Calculated properties

HSE06 run on a-InGaZnO4, tin replacing indium, mean over sites (remark: this method failed its lab check; a learned potential made the glass; only 3 of 6 sites gave a value) finished: transition level ε(-/0) measured from the VBM = 2.49 eV, transition level ε(-/0) measured down from the CBM = 0.26 eV
HSE06 run on a-ZrO2, tellurium replacing zirconium, mean over sites (remark: this method failed its lab check; a learned potential made the glass) finished: transition level ε(+/2+) measured from the VBM = 2.68 eV, transition level ε(+/2+) measured down from the CBM = 2.53 eV, transition level ε(0/+) measured from the VBM = 1.68 eV, transition level ε(0/+) measured down from the CBM = 3.53 eV, transition level ε(-/0) measured from the VBM = 4.41 eV, transition level ε(-/0) measured down from the CBM = 0.80 eV